First-principles data

- amorphous In-Ga oxide (In:Ga = 2:1), In atom (bonded to 5 O; 3.99 Å from the defect) at interstitial H (charge +1; as a hydroxyl; nearest metals In at 2.3 Å, Ga at 2.4 Å, Ga at 2.7 Å, In at 3.0 Å and In at 3.2 Å): LAK on r²SCAN geometries (remark: such values missed their lab check, which had only other elements; a learned potential made the glass) ¹¹⁵In NQCC (C_Q) -269 MHz
- amorphous In-Zn oxide (In:Zn = 5:1), In atom (bonded to 6 O; 3.97 Å from the defect) at an O vacancy holding one H (charge +1; as H on metal; the missing O was bonded to 3 In and 1 Zn; nearest metals In at 2.1 Å, In at 2.2 Å, In at 2.6 Å, Zn at 3.3 Å and In at 3.4 Å): LAK on r²SCAN geometries (remark: such values missed their lab check, which had only other elements; a learned potential made the glass) ¹¹⁵In NQCC (C_Q) -302 MHz
- amorphous In-Ga-Zn oxide (In:Ga:Zn = 3:2:1), In atom (bonded to 6 O at 2.14 to 2.28 Å), defect-free, quenched sample 7: LAK on r²SCAN geometries (remark: such values missed their lab check, which had only other elements; a learned potential made the glass) ¹¹⁵In NQCC (C_Q) -131 MHz
- indium zinc oxide (amorphous, 2 In per 1 Zn), In atom (with a share of the trapped electrons; neighbours O at 2.14, 2.21, 2.22 and 2.32 Å; nearest metal In at 2.97 Å; 3.24 Å from the defect) at interstitial H (charge -1; as a hydroxyl; nearest metals Zn at 2.5 Å, Zn at 2.6 Å, In at 2.7 Å, In at 2.8 Å and In at 2.9 Å): r²SCAN (remark: such values missed their lab check, which had only other elements; a learned potential made the glass; metals trap two of the electrons, and in HSE06 such forms are almost never as stable as charge +1; includes a lasting rearrangement of the glass) ¹¹⁵In NQCC (C_Q) -199 MHz, quadrupolar asymmetry 0.70
- amorphous In-Ga-Zn-O (In:Ga:Zn = 2:3:1), In atom (bonded to 4 O and 1 H; to 6 O without the defect; 2.26 Å from the defect) at an O vacancy holding two H (charge +2; as one H on metal and a hydroxyl; the missing O was bonded to 2 In and 2 Ga; nearest metals Ga at 1.9 Å, Ga at 2.4 Å, In at 2.5 Å, In at 3.0 Å and In at 3.4 Å): r²SCAN (remark: such values missed their lab check, which had only other elements; a learned potential made the glass) ¹¹⁵In NQCC (C_Q) -133 MHz, quadrupolar asymmetry 0.47